With RPBE//r²SCAN+rVV10, we obtain for the reaction Ga(CH3)2* + H* → GaCH3* + CH4(g) (elimination from an adsorbed fragment; the group's CH3 leaves with the other site's H) at neighbouring atoms of two dimers in one row (Ge-Ga(CH3)2 and Ge-H) on otherwise H-terminated Si(001)-(2×1) (2.36 nm² cell) (remark: not checked against measurements) a reaction energy to the separated products of -0.18 eV, a ΔE_rxn to the adsorbed products, prior to product desorption of -0.11 eV and an E_des of the gas-phase product of -0.06 eV.
Calculations on the loss of one H atom from adsorbed HCHO to the Ru(0001) surface, leaving HCO* and H*, at a PF3 precoverage of 2.9 per nm² (1.02 nm² cell) with harmonic transition-state theory on rev-vdW-DF2 (remark: this method missed its lab check on clean surfaces' barriers; any barrier to entering the layer is left out) yield a log₁₀ of the reaction probability per gas-surface collision at 300 °C, without blocking by the layer of 0.0.
Calculations on [La(C2H7O7P2)(H2O)7]²⁺ in aqueous solution (capped square antiprismatic, singlet, ligand bound by 2 phosphoryl O, protonated at alcohol O and phosphoryl O ×3; ligand, in any protonation state: 1-hydroxyethane-1,1-diphosphonate) with B3LYP-D4/C-PCM with 12 explicit outer waters yield an average La–O(phosphoryl) bond length of 2.610 Å, an average La–OH₂ bond length of 2.690 Å, a H-bond count with outer waters (solute as donor) of 12 and a number of HOH···solute hydrogen bonds from the outer waters of 8.
Calculations on Zn2SnO4 (P4122) with Ti at 6.25% of the Sn positions and a dopant density of 7.7×10^20 cm^-3 (periodic array of neutral dopants, at the undoped r2SCAN lattice, no spin-orbit coupling) with LAK on r²SCAN geometries (remark: the same calculation in HSE06 missed its lab check) yield a calculated change in the gap between the host-like VBM and CBM on doping of 0.079 eV.
Calculations on a Ta-for-Cd substitution in cadmium telluride (CdTe) (net spin 0 μB at charge +3 and 1 μB at charge +2) with r²SCAN (remark: such values missed their lab check) yield a relaxation energy in charge state +3, from the equilibrium geometry of charge state +2 of 0.22 eV, a S (q = +3, from the q = +2 geometry) of 18, an effective phonon energy ħΩ in charge state +3, along the +3/+2 configuration coordinate of 12 meV, a relaxation energy in charge state +2, from the equilibrium geometry of charge state +3 of 0.25 eV, a S (q = +2, from the q = +3 geometry) of 18 and an effective phonon energy ħΩ in charge state +2, along the +3/+2 configuration coordinate of 13 meV.
Calculations on a Si atom (in C5H16NSi2; bonded to N and 3 C) of reacted SiMe3(NHSiMe3) (split into C5H16NSi2 (on Pt) and CH3 (on Pt)) on clean Pt(111) (coverage 0.94 per nm²) with PBEsol ΔSCF on r²SCAN+rVV10 geometries (remark: not checked against measurements; other products may be lower) yield a core-level Si 2p3/2 binding-energy shift (relative to Si bonded to N and 3 C in gaseous SiMe3(NHSiMe3), after adding the adsorbate-free surface's work function) of 0.36 eV.
Calculations on an adsorbed platinum cluster of 4 atoms on single-layer MoSe2 (lowest flat-lying form) with r²SCAN+rVV10 yield a min. d(Pt–Pt), intracluster of 2.55 Å, a minimum distance to surface Se atoms of 2.33 Å, a qB(cluster) of -0.28 e, a ms of the cluster (Hirshfeld, net) of 1.6 μ_B and an adhesion energy relative to the free cluster frozen in its supported geometry (positive = bound) of 3.43 eV.
Calculations on V_O with added N near the a-HfO2/a-In3GaZn2O8 interface (0.5 Å into the amorphous In3GaZn2O8 from interface 1) with HSE (remark: one site in one model; the passivant doesn't stay bonded at the defect; its depth differs with its charge) yield an intrinsic atomic orbital (IAO) partial charge of N in charge state +4 of 0.05 e.
Calculations on a Zn atom (neighbours O at 1.83, 1.96 and 2.04 Å; nearest metal Ga at 2.67 Å; 1.85 Å from the defect) at an O vacancy (charge +1; the missing O was bonded to 2 In, 1 Ga and 1 Zn; nearest metals Zn at 1.9 Å, Ga at 2.0 Å, In at 2.5 Å, In at 2.7 Å and Ga at 3.2 Å) in a-InGaZnO (In:Ga:Zn = 4:1:1) with r²SCAN (remark: not checked against measurements; a learned potential made the glass; the structure isn't a minimum in HSE06; the isotropic part lacks core polarization; this form is never the stable one in HSE06) yield an a_iso(⁶⁷Zn) of 100 MHz, a smallest-magnitude principal component of the zinc-67 hyperfine interaction of 86.0 MHz, an intermediate-magnitude ⁶⁷Zn A-tensor principal component of 94.0 MHz and a principal value of A(⁶⁷Zn) with the largest magnitude of 119 MHz.
Calculations on a Si atom (bonded to 2 O and 2 C) of intact adsorbed SiMe2(OMe)2 on clean Cu(111) (coverage 1.14 per nm²) with RPBE ΔSCF on r²SCAN+rVV10 geometries (remark: not checked against measurements; the hole is probably overscreened in this small cell) yield a core-level Si 2p3/2 binding-energy shift (relative to Si bonded to 2 O and 2 C in gaseous SiMe2(OMe)2, after adding the adsorbate-free surface's work function) of 0.16 eV.
Calculations on a B interstitial defect in vanadium aluminum carbide (V2AlC) in No. 194 (most stable site, B next to 3 Al and 3 V, B taken from B2H6 with release of H2) with RPBE on rescaled r²SCAN geometries (remark: not checked against measurements) yield a solution energy E_sol excluding zero-point energy of 1.92 eV and a heat of solution with the ZPE correction calculated in r2SCAN of 1.58 eV.
With LAK on r²SCAN geometries, we obtain for C-substituted AlAs (F-43m, 3.12% C occupancy on the As site, 6.8×10²⁰ cm⁻³) (periodic array of neutral dopants, at the undoped r2SCAN lattice, no spin-orbit coupling) (remark: the same calculation in HSE06 missed its lab check) a m_opt (pristine host, rigid-band model, equal hole density) of 0.568 m0 and an unscreened plasma frequency ħω_p (rigid-band model of the undoped host, same hole density) of 1.29 eV.
With DD-r²SCAN, we obtain for an Y-for-Al substitution neighboring a Ca-for-Al substitution in alpha-Al2O3 (in its lowest form at each charge) (remark: not checked against measurements) a minimum principal component of the elastic dipole tensor, charge state -1, Fermi level at the valence band maximum (positive for expansion) of 22.3 eV, a median eigenvalue of Pij for q = -1 and EF = Ev (positive = lattice expansion) of 52.2 eV and an elastic dipole tensor, max. principal value (q = -1, EF at VBM, > 0 for expansion) of 55.1 eV.
With r²SCAN+rVV10, we obtain for the etch step (*N)SiF3 + H2O(g) → *NH + SiF3(OH)(g) (H2O breaking the last Si-N back bond; once the site has reacted with 2 HF; the site also has a dative bond to *NH2) on β-Si3N4(10-10) (NH2: 4.5 nm⁻², NH: 4.5 nm⁻²) (1.32 nm² cell) a highest occupied energy level of the slab relative to vacuum after the reaction step and removal of any gaseous product of -4.80 eV, a lowest unoccupied energy level of the slab relative to vacuum after the reaction step and removal of any gaseous product of -0.75 eV and a change in outward dipole moment per cell after the reaction step and removal of any gaseous product, relative to the surface before the step of 0.22 e Å.
Calculations on an O vacancy defect neighboring a Ti-for-Hf substitution in hafnium oxide (HfO2) in No. 29 (charge -2, spin 1, on the O site with 4 Hf at a mean 2.18 Å, about C1 symmetry) with PBEsol on HSE06 geometries (remark: the electron may be partly the host's own) yield a spin population summed over all Hf atoms of 0.27 electrons, a spin population summed over all O atoms of 0.31 electrons and a spin population summed over all Ti atoms of 1.42 electrons.
With rev-vdW-DF2//r²SCAN+rVV10, we obtain for the reaction O(surface) + Cl2(g) → 2 Cl(surface) + 1/2 O2(g) on initially clean, siloxane-terminated α-quartz SiO2(0001) with 3.5 O/nm² replaced by Cl (2 Cl per O) (1.44 nm² cell) (remark: not checked against measurements; a rebuilt layer, which a real surface needn't reach) an integral reaction energy at this coverage, averaged from zero coverage of 0.19 eV.